{"compound": "Rb2LiNp3O12", "space_group": "R-3m", "method": "DFT-r2SCAN", "density of states effective mass for electrons [mₑ]": 22, "conduction-band effective DOS at 300 K [cm^-3]": 2.6e+21, "energy difference between the first and second conduction bands [eV]": 0.00, "valence-band hole effective mass [mₑ]": 4.2, "hole density-of-states effective mass [mₑ]": 4.3, "effective density of states in the valence band at 300 K [cm^-3]": 2.2e+20}
{"compound": "TlCrS₂O₈", "space_group": "P3̄, trigonal", "method": "r2SCAN+U", "density of states effective mass for electrons [mₑ]": 20, "conduction-band effective DOS at 300 K [cm^-3]": 2.2e+21, "ΔE to next CB (same spin) [eV]": 0.00, "energy separation to the opposite-spin conduction band minimum [eV]": 0.81, "valence-band hole effective mass [mₑ]": 13, "hole density-of-states effective mass [mₑ]": 14}